ωB97M-V//ωB97X-D3(BJ) run on F loss from InFBr⁺ to give InBr⁺ in the gas phase (remark: not checked against measurements) finished: fragmentation energy at 0 K = 3.68 eV
GGA-PBEsol run on zincite (ZnO), Ca incorporated on the Zn sublattice, neutral charge state finished: smallest eigenvalue of the on-site force-constant matrix of Ca = 10.4 eV/Å², intermediate principal value of the onsite force-constant tensor Φ_ii of the calcium atom = 12.6 eV/Å², on-site force constant of Ca along the stiffest direction = 12.6 eV/Å²
r²SCAN run on W(100) without adsorbates, one impact of a neutral 15 eV He atom, incident along the normal, on a line that passes 0.46 Å from W at the top and 1.80 Å from W 1.5 Å below the top, slab at 0 K, at the moment of the greatest force on the projectile (remark: not checked against measurements; one trajectory, not a mean) finished: relative potential energy (reference: substrate at rest, projectile far from the surface) = 12.79 eV
RPBE on r2SCAN geometries run on Ti₂N in P4₂/mnm, #136, Sn diffusing by the vacancy mechanism, substitutional on the Ti site, paired with V_Ti (remark: the same calculation in r2SCAN missed its lab check) finished: diffusion activation energy at constant vacancy concentration = 0.91 eV
r²SCAN run on 4H-SiC in P6₃mc, #186, Pt incorporated on the Si sublattice, Si(h) site, total magnetization 0 μ_B (q = +2) and 1 μ_B (q = +1) (remark: such barriers missed their lab check, and real ones can be far lower) finished: E_b,p (classical, CC diagram, q = +1 before capture) = 0.01 eV, Marcus activation energy for hole capture by the defect in charge state +1 = 0.01 eV
HSE06 (relaxed in HSE06) run on water interstitial (H2O or 2 OH) in amorphous In-Ga-Zn oxide of atomic ratio In:Ga:Zn = 2:1:3, at a site beside a void where it rests at charge 0 as two hydroxyls, with O bonded to Zn at 2.03 Å, Zn at 2.23 Å, In at 2.27 Å, and O bonded to Ga at 1.89 Å, Zn at 1.99 Å, Zn at 2.20 Å, Fermi level at the conduction band minimum, against water vapour (remark: a learned potential made the glass; not checked against measurements, and a related check on crystals missed; without dispersion; one site in one model; includes a lasting rearrangement of the glass) finished: defect formation energy E^f[X^q] for q = 0 = -1.28 eV
HSE06 on r2SCAN geometries run on C-doped GaAs (F-43m, 6.25% of Ga sites substituted, 1.4×10²¹ cm⁻³), periodically doped with neutral impurities, r2SCAN cell parameters from before doping, excluding SOC (remark: not checked against measurements; its carriers are neither clearly free nor bound) finished: spin magnetic moment per dopant atom = 0.50 μB, μ(C) = 0.06 μB, magnetic moment on the neighbours of C = 0.10 μB
r²SCAN run on amorphous In-Ga-Zn oxide (In:Ga:Zn = 3:2:1), O atom (bonded to 4 In; 3.25 Å from the defect) at an O vacancy holding one H (charge +1; as H on metal; the missing O was bonded to 2 In, 1 Ga and 1 Zn; nearest metals Ga at 1.9 Å, Zn at 2.5 Å, In at 2.7 Å, In at 3.1 Å and In at 3.6 Å) (remark: not checked against measurements; a learned potential made the glass; without the cell's charged background, about 0.2 eV higher per unit of positive charge; with the core hole its sign may differ) finished: initial-state O 1s core-level binding energy shift relative to the O average in the defect-free film = -0.42 eV, change in the atom's initial-state O 1s binding energy on introducing the defect = 0.03 eV